1. A15 Nb3Ge in Pm-3n, No. 223: rSCAN average DOS within approximately ±0.2 eV of the Fermi level 1.288 states/eV per atom
2. Sn8AuNi in C222, No. 21: LAK average DOS within approximately ±0.2 eV of the Fermi level 0.320 states/eV per atom